Computed values

| compound | space group | theory | remark | formation energy from the elements [eV/atom] | observed |
|---|---|---|---|---|---|
| Hg6SeTe5 | P2/m | DFT-PBEsol | - | -0.07 | - |
| Ta2AlC3 | Cmcm | r²SCAN+rVV10 | doubtful: it includes the strain energy of another functional's geometry | -0.45 | - |
| FeBiO2F2 | C2/c | PBE+U | - | -2.16 | - |
| SiP | C2/m | LAK | doubtful: it includes the strain energy of another functional's geometry | -0.15 | SiP (Cmc21): formation enthalpy = -15 kcal/mol |